Simulation summary

| Compound | Symmetry | Theory | Distance between the nearest gold and gallium atoms [angstrom] | Nearest-neighbour Au–Au distance [angstrom] | Distance between the nearest cesium and gold atoms [angstrom] |
|---|---|---|---|---|---|
| GaAu₃Cs₃ | C2/m | r2SCAN meta-GGA | 2.58 | 2.91 | 3.44 |